Calculated properties

Q: What does LDA give for Ag substituting for Ir in Ba6IrPt2 (space group R-3) (1 in 4)?
A: The density of electronic states g(E) within roughly 0.4 eV on either side of the Fermi level is 0.618 states/eV per atom.

Q: What does vdW-DF3-opt1 give for Ni(Pt) in Nb2Mn3Pt (space group R-3m, #166) (substituted fraction x = 1/4)?
A: The density of electronic states g(E) within roughly 0.4 eV on either side of the Fermi level is 1.101 states/eV per atom.

Q: What does PBEsol give for HfIr3 (space group Pm-3m)?
A: The density of electronic states g(E) within roughly 0.4 eV on either side of the Fermi level is 0.731 states/eV per atom, the GH is 168.6 GPa, the VRH Young's modulus is 428.4 GPa, the elastic tensor component C11 is 452.7 GPa, the elastic tensor component C12 is 240.6 GPa and the elastic tensor component C44 is 230.0 GPa.

Task: estimate the PBEsol result for Ta substituting for Ti in TiNb2 (space group I4/mmm) (1 in 9).
Answer: density of electronic states g(E) within roughly 0.4 eV on either side of the Fermi level 1.543 states/eV per atom